First-principles data

| formula | symmetry | method | remark | result |
|---|---|---|---|---|
| MgZn₃ | #194 | r²SCAN | - | mean Bader charge (Mg) 1.58 e; mean Bader charge (Zn) -0.53 e |
| Zr₂MnPd₉ | #123 | r²SCAN | metallic, and in good metals electrons carry most of the heat | bulk over shear modulus 2.26; longitudinal sound speed 5.12 km/s; transverse sound speed 2.70 km/s; mean sound speed 3.02 km/s; Debye temperature 359 K; minimum lattice thermal conductivity 0.94 W/(m K) |